Cd3 F7 Sb3 Sr5 in P4/nmm was studied in r²SCAN+rVV10, where its volume equals 21 Å³ per atom.

α-Ta$_{2}$C in P-3m1 (partner: sapphire(0001)) was studied in r2SCAN, where its work of adhesion to sapphire(0001) by r2SCAN equals 1.05 J/m², its wetting ratio with sapphire(0001) by r2SCAN equals 0.17 and its energy of the interface with sapphire(0001) by r2SCAN equals 3.96 J/m².

an In (101) [I4/mmm]/CaCd$_{2}$P$_{2}$ (0001) [P-3m1] stack was studied in r²SCAN+rVV10, where its shortest distance across equals 2.86 Å and its interface dipole equals 0.0963 eV.

Within r²SCAN+rVV10, Fm-3m Pt(111) on Pnma YAlO3(100) is found to have a shortest distance across of 2.07 Å and an interface dipole of 1.37 eV.

Ca2PbHfO6 in P21/c (partner: Ag(111)) was studied in r2SCAN, where its work of adhesion to Ag(111) by r2SCAN equals 1.01 J/m², its wetting ratio with Ag(111) by r2SCAN equals 0.56 and its energy of the interface with Ag(111) by r2SCAN equals 1.13 J/m².

a CaSe (100) [Fm-3m]/SrS$_{2}$ (001) [I4/mcm] stack was studied in r²SCAN+rVV10, where its work of separation equals 0.510 J/m², its shortest distance across equals 2.95 Å and its interface dipole equals -0.174 eV.

Within r²SCAN+rVV10, SrCuSF in P4/nmm is found to have a work of adhesion to Ag(111) by r2SCAN+rVV10 of 0.91 J/m², an energy of the interface with Ag(111) by r2SCAN+rVV10 of 1.11 J/m² and a wetting ratio with Ag(111) by r2SCAN+rVV10 of 0.39.

Fm-3m CaF2(111) on R-3m Sr2NBr(0001) was studied in r²SCAN+rVV10 with HSE06 band edges, where its valence offset (film less substrate) equals -6.71 eV and its conduction offset (film less substrate) equals -0.100 eV.